First-principles data

B3LYP-D4/C-PCM with no outer waters run on aqueous [AsO2(OH)2]⁻, tetrahedral, singlet finished: shortest bond length from As to oxo = 1.654 Å, longest bond length from As to oxo = 1.660 Å, length of the As–O(H) bond = 1.787 Å